[rev-vdW-DF2] H in place of one Cu atom in the top plane of the Cu(111) surface, H sits at the side of the vacancy, whose formation is included (remark: this method missed its lab check on pure metals; metastable, as the impurity lies lower away from the site): substitution energy (H taken from gaseous ½ H2, Cu returned to solid Cu) = 1.00 eV, segregation energy (from the like site 4.1 Å deep, negative if this site is favored) = -0.29 eV
[rev-vdW-DF2] B in place of one Si atom 4.4 Å below the Si-terminated tetragonal MoSi2(112) surface (remark: this method missed its lab check on pure metals): substitution energy (B taken from gaseous BH3 minus 3/2 H2, Si returned to solid Si) = 0.70 eV